Crystal, Space group, Functional, Volume per atom [Å^3/atom]
ScZr3N4, "Pm-3m, No. 221", GGA-PBEsol, 11.6